{"formula": "Ge2 Ni4 Si2 Ti3", "sg": "Immm, no. 71", "xc": "r2SCAN", "ħω_p [eV]": 1.25, "root mean square (RMS) electron velocity on the Fermi surface [×10⁵ m/s]": 2.69, "ρ·λ [×10⁻¹⁶ Ω m²]": 95.6, "plasma frequency along the direction where it is lowest [eV]": 0.79, "largest principal plasma frequency [eV]": 1.47, "ρλ along the most favorable axis [×10⁻¹⁶ Ω m²]": 72.1}